Computed values

Formula, Space group, System, Method, Remark, Result
Ga3PAs2, C2/c, -, DFT-PBEsol, -, formation energy -0.06 eV per atom
monoclinic K2S5, C2/m, -, MACE-MPA-0 (machine-learned potential), without LO-TO splitting, highest zone-center phonon 493 cm⁻¹
tetragonal MnNd2O4, I4/mmm, -, PBEsol+SOC, -, magnetic moment 1.29 μB per atom
trigonal LuLaGeN2O2, P3m1, -, MACE-MPA-0 (machine-learned potential), -, lowest optical phonon at the zone centre (negative if imaginary) 82.80 cm⁻¹
monoclinic VNbZnO6, Cm, +2% uniaxial strain along [100], DFT-r2SCAN, doubtful, electron effective mass 2.36 electron masses
triclinic YSeO3F, P-1, -, DFT-HSE06, -, calculated band gap 5.53 eV
tetragonal TbMg4La3, P4/mmm, -, SevenNet-l3i5 (machine-learned potential), -, formation energy -0.11 eV per atom
rhombohedral Al7NP6, R3m, on the lattice of Ga7NP6, DFT-PBEsol, -, hole mass (harmonic mean over directions) 0.389 m_e
orthorhombic PtTe5, Cmmm, -, DFT-r2SCAN, -, formation energy -0.15 eV per atom
hexagonal PbCuLa, P63mc, +1.5% biaxial strain in the (10-10) plane, PET-OMAD-S (machine-learned potential), -, volume 24.8 Å³ per atom
rhombohedral Co3RuMoNb, R3m, -, DFT-r2SCAN, -, lattice constant a 4.739 Å; lattice constant c 12.29 Å; density 9.728 g/cm³; mean distance to the nearest neighbour 2.519 Å
cubic TaK2Br6, Fm-3m, "+1.5% biaxial strain in the (001) plane, other dimensions held", DFT-PBEsol, -, "density of states within about 0.2 eV of the Fermi level 0.913 states/eV per atom; energy relative to the unstrained cell 1.309 meV/atom; mean in-plane stress, positive in tension 0.447 GPa"
MgYAu2, P63/mmc, -, DFT-PBEsol, -, density of states within about 0.2 eV of the Fermi level 0.619 states/eV per atom
monoclinic AlNiLa, C2/m, -, DFT-r2SCAN, -, volume 20.9 Å³ per atom
pyrite-type PbO2, Pa-3, +1.5% uniaxial strain along [001], DFT (LDA), -, "energy relative to the unstrained cell 1.197 meV/atom; uniaxial stress, positive in tension 1.986 GPa"
orthorhombic Rb4O8ICl3, Imm2, +1% uniaxial strain along [010], DFT-r2SCAN, -, longest distance from O to its first shell of neighbours 1.869 Å; mean transverse strain -0.216 %
monoclinic CdVI4, C2/m, -, revTPSS, doubtful: it includes the strain energy of another functional's geometry, formation energy -0.66 eV per atom
hexagonal CHI3, P63, at 3 GPa, DD-r2SCANH, -, calculated smallest direct gap 3.463 eV
W2Pb2S5Se3, P3m1, -, rev-vdW-DF2, -, density of states within about 0.4 eV of the Fermi level 0.522 states/eV per atom
rhombohedral GaCo3Mg2, R-3m, -, DFT-PBEsol, -, transverse speed of sound in a polycrystal 3.220 km/s; elastic Debye temperature 449.1 K
hexagonal Bi2NiMn6, P-62m, -, HISS, -, volume 20.5 Å³ per atom
borazine (BNH2), -, at 2 GPa, LMBJ, -, hole mass (harmonic mean over directions) 4.828 m_e
rhombohedral CdNaI3, R-3, -, DFT-r2SCAN, -, electron effective mass 0.32 electron masses
tetragonal AuCoTi2, P4/mmm, -, PBEsol+SOC, -, magnetic moment 0.17 μB per atom
half-Heusler SnAuSc, -, -, DFT-r2SCAN, -, energy relative to the P-62m structure -198.6 meV/atom
orthorhombic PdNiTa, Pmmn, -, PET-OMat-S (machine-learned potential), -, lowest optical phonon at the zone centre (negative if imaginary) 77.93 cm⁻¹
orthorhombic In2NiAg3Au2, Amm2, -, DFT-PBEsol, -, formation energy -0.07 eV per atom
YGaN2, P3m1, -, PET-OMAD-S (machine-learned potential), -, lowest optical phonon at the zone centre (negative if imaginary) 56.02 cm⁻¹
Y2Pd3ZnSi4, P-4m2, -2% biaxial strain in the (001) plane, DFT-r2SCAN, doubtful, energy relative to the unstrained cell 2.181 meV/atom
tetragonal Mn2HfP2, I4/mmm, -, DFT-HSE06, -, volume 12.7 Å³ per atom
purple gold (Al2Au), -, +2% biaxial strain in the (111) plane, DFT (LDA), -, "density of states within about 0.2 eV of the Fermi level 0.308 states/eV per atom; mean Fermi velocity 10.49 10⁵ m/s; energy relative to the unstrained cell 8.086 meV/atom; mean in-plane stress, positive in tension 3.929 GPa"
orthorhombic C5H3I2N, Fmm2, at 1 GPa, PBEsol0, -, calculated band gap 4.56 eV